Simulation summary

Formula, Space group, Case, Theory, Cell volume per atom [Å³ per atom]
Al4Ga4Se7S, P3m1, -, PET-MAD-S 1.6+D3(BJ) (machine-learned potential), 24
TiCa2O4, P4_122, +1.5% uniaxial strain parallel to [001], HSE06, 14